LiNbO3-type MnSnO3 by r²SCAN+U → Ps 54.7 μC/cm², ferroelectric switching barrier (upper bound) 37.4 meV atom⁻¹, potential-well depth of the polar phase (upper limit) 37.4 meV atom⁻¹, upper limit of the intrinsic coercive field 13.9 MV/cm, nonpolar reference energy per atom above the polar state 37.4 meV atom⁻¹